First-principles data

At the DFT (PBE) level, PtNiGe2 (Pmc21) (+0.5% uniaxial strain along [100]) shows a unit-cell parameter a of 3.616 angstrom, a b-axis length of 6.051 angstrom, a unit cell dimension c of 5.601 angstrom, a ρ of 10.81 g/cc, a mean nearest-neighbour distance of 2.426 angstrom and a shortest center-to-vertex distance in the Pt coordination polyhedron of 2.470 angstrom. At the PET-OMAD-S (machine-learned potential) level, RuPt2Ni (P4/mmm, no. 123) shows a lowest zone-centre optic mode frequency (negative when imaginary) of 108.5 cm-1.